According to DFT (r2SCAN), amorphous B39Y30Si26P5 oxide (remark: a learned potential made the glass) has a static relative permittivity of 8.15. According to DFT (r2SCAN), amorphous Si95B5 oxide (remark: a learned potential made the glass) has a static relative permittivity of 3.73. According to DFT (r2SCAN), a-Si₀.₈₉Zr₀.₁₁OxNy (N/(N+O) = 0.4) (remark: a learned potential made the glass) has a static relative permittivity of 7.16. According to DFT (r2SCAN), amorphous C37Si36H27 at 2.465 g/cm³ (remark: a learned potential made the glass) has a static relative permittivity of 9.17. At the DFT (r2SCAN) level, amorphous B37Na25Si22Ge16 oxide (remark: a learned potential made the glass) shows a static relative permittivity of 5.31. According to DFT (r2SCAN), a-Pb₀.₅Ba₀.₄₅Bi₀.₀₅O₁.₀₂₅ (remark: a learned potential made the glass) has a static relative permittivity of 14.8. At the DFT (r2SCAN) level, amorphous Hf53Pb24Zn23 oxide (remark: a learned potential made the glass) shows a static relative permittivity of 20.7. At the DFT (r2SCAN) level, a-Si₀.₆₄B₀.₂₁P₀.₁₅O₁.₉₇ (remark: a learned potential made the glass) shows a static relative permittivity of 3.84.